Simulation summary

crystal & symmetry & system & method & remark & result \\
\hline
BaTa4C6 & P4/mmm & +2% uniaxial strain along [110], other dimensions held & DFT (PBEsol) & - & DOS within ~0.4 eV of E_F 0.552 states/eV per atom; strain-induced change in total energy 4.320 meV per atom; uniaxial stress σ (positive in tension) 4.822 GPa \\
Nb4Si4BiSb3 & I4mm & - & TM & - & DOS within ~0.4 eV of E_F 0.241 states/eV per atom \\
Ti7Mo6 & R-3m & on the lattice of Ti7Cr6 & DFT (r2SCAN) & - & DOS within ~0.4 eV of E_F 0.703 states/eV per atom \\
ScCu7O12 & Im-3 & on the lattice of YCu7O12 & DFT (r2SCAN) & - & DOS within ~0.4 eV of E_F 0.383 states/eV per atom \\
Pd2Si3 & P-4c2 & - & optB88-vdW & - & DOS within ~0.4 eV of E_F 0.396 states/eV per atom \\
Hf4Zr4Mo3WIr4 & P-43m & - & r²SCAN-L & - & DOS within ~0.4 eV of E_F 0.808 states/eV per atom \\
BaPb3 & R-3m & - & MS2 & - & DOS within ~0.4 eV of E_F 0.493 states/eV per atom \\
Sc2CrMnCSi2 & Cm & Cm order with 100% unlike pairs & DFT (r2SCAN) & doubtful & DOS within ~0.4 eV of E_F 0.407 states/eV per atom; spin polarisation near the Fermi level -7.13 %; maximum atom-resolved spin moment 2.193 μ_B \\
Ni12AlP3 & P4/mmm & +1.6% biaxial strain in the (100) plane & HISS & - & DOS within ~0.4 eV of E_F 0.366 states/eV per atom; strain-induced change in total energy 4.946 meV per atom; average of the two in-plane principal stresses (tension taken as positive) 4.521 GPa \\
TiSn3S5Te3 & P3m1 & - & mBEEF & - & DOS within ~0.4 eV of E_F 0.323 states/eV per atom \\
Ni3Pd3Sn2 & P21/m & - & SG4 & - & DOS within ~0.4 eV of E_F 0.696 states/eV per atom \\
Sn2In2Te5 & P-3m1 & P-3m1 order with 29% unlike pairs & r²SCAN+rVV10 & - & DOS within ~0.4 eV of E_F 0.277 states/eV per atom \\
V10Si6C & P-31m & on the lattice of Mo10Si6C & DFT (PBEsol) & - & DOS within ~0.4 eV of E_F 0.829 states/eV per atom \\
MgAgZn2Te4 & Ama2 & on the lattice of MgAgZn2Se4 & mBEEF & - & DOS within ~0.4 eV of E_F 0.268 states/eV per atom \\
ordered SnSi2.5Ge1.5C2 & R3m & at 0.5 GPa & r²SCAN+rVV10 & - & DOS within ~0.4 eV of E_F 0.172 states/eV per atom \\
Ba3CaSn2O9 & P-3m1 & -1% biaxial strain in the (10-10) plane & vdW-DF2 & - & DOS within ~0.4 eV of E_F 0.903 states/eV per atom; strain-induced change in total energy 1.900 meV per atom; average of the two in-plane principal stresses (tension taken as positive) -1.713 GPa \\
Sr3ZrTiRuO9 & Amm2 & - & DFT (PBEsol) & - & DOS within ~0.4 eV of E_F 0.224 states/eV per atom; spin polarisation near the Fermi level -11.93 %; maximum atom-resolved spin moment 0.917 μ_B \\
MnGeSb2O8 & Cmmm & - & optB88-vdW & not the ground state & DOS within ~0.4 eV of E_F 0.164 states/eV per atom; spin polarisation near the Fermi level 76.19 %; maximum atom-resolved spin moment 4.247 μ_B \\
Ga5N3Se3 & Pmm2 & - & DFT (PBEsol) & - & DOS within ~0.4 eV of E_F 0.070 states/eV per atom \\
TaMo3Se8 & P-6m2 & +0.8% biaxial strain in the (0001) plane & rev-vdW-DF2 & - & DOS within ~0.4 eV of E_F 0.217 states/eV per atom; strain-induced change in total energy 1.646 meV per atom; average of the two in-plane principal stresses (tension taken as positive) 1.677 GPa \\
AuSbAs & P213 & at 1 GPa & hybrid DFT (HSE06) & - & DOS within ~0.4 eV of E_F 0.341 states/eV per atom \\
PdPtBi2O8 & P2/m & +1% biaxial strain in the (100) plane & vdW-DF2 & - & DOS within ~0.4 eV of E_F 0.411 states/eV per atom \\
Ti5TaFe6 & Immm & - & DFT (r2SCAN) & - & DOS within ~0.4 eV of E_F 0.502 states/eV per atom; spin polarisation near the Fermi level 55.25 %; maximum atom-resolved spin moment 0.698 μ_B \\
Ni4AgSe8 & F-43m & +1.6% uniaxial strain along [111] & MS0 & - & DOS within ~0.4 eV of E_F 0.522 states/eV per atom \\